amorphous HfO2 surface with an OH density of 6.7 nm⁻², reaction [C5HF6O2]* + HfCp(NMe2)3 → NMe2* + [C5HF6O2]Hf(C5H5)(NMe2)2* (HfCp(NMe2)3 = (cyclopentadienyl)tris(dimethylamido)hafnium) at a full inhibitor layer of hexafluoroacetylacetone (enol) (bound by Hhfac + OH* → C5HO2F6* + H2O; 2.5 per nm²), 10 Pa gas pressure, 1.19 nm² cell / transition-state theory on rev-vdW-DF2//r2SCAN+rVV10 (remark: not checked against measurements; from a constrained structure, not a true saddle; one patch of a glass that a learned potential made; the final products' energy is unknown; with estimated vibrations) / log₁₀ of the net reaction rate per surface site (s⁻¹) at 150 °C, side reactions ignored: -53.0 / log₁₀ of the net reaction rate per surface site (s⁻¹) at 250 °C, side reactions ignored: -44.2 / log₁₀ of the net reaction rate per surface site (s⁻¹) at 350 °C, side reactions ignored: -38.3